Computed values

## otherwise clean (110)-oriented GaAs surface, reaction AsH3(g) + CH3* → AsH2* + CH4(g) (exchange with a surface group; the molecule's H atom bonds to the surface group's C atom, and the rest of the molecule stays on the surface) at a surface Ga atom, adjacent As-H group, surface supercell of 1.35 nm²
transition-state theory on ωB97M-V//r²SCAN+rVV10 results
remark: not checked against measurements; the barrier may be largely the molecule's release from another site
log10 of the rate of crossing the barrier in s⁻¹ (from the gas at 1 Torr, per free site, 400 °C): -8.5
log10 of the rate of crossing the barrier in s⁻¹ (from the gas at 1 Torr, per free site, 550 °C): -6.5
log10 of the rate of crossing the barrier in s⁻¹ (from the gas at 1 Torr, per free site, 700 °C): -5.2
log10 of the rate constant of crossing the barrier in s⁻¹ (from the adsorbed state, 400 °C): -3.4
log10 of the rate constant of crossing the barrier in s⁻¹ (from the adsorbed state, 550 °C): -0.6
log10 of the rate constant of crossing the barrier in s⁻¹ (from the adsorbed state, 700 °C): 1.3